SrBiFeSnO6 (space group R3), on the lattice of SrBiFeTiO6 | PET-OMat-S (machine-learned potential) | bulk elastic modulus 156 GPa
Bi2AgCa (space group P4/nmm) | PET-MAD-S 1.6 (machine-learned potential) | G_Hill 16.69 GPa | Hill-averaged Young's modulus 44.54 GPa | elastic constant C11 73.85 GPa | elastic constant C12 42.37 GPa | elastic constant C13 34.53 GPa | elastic constant C33 48.06 GPa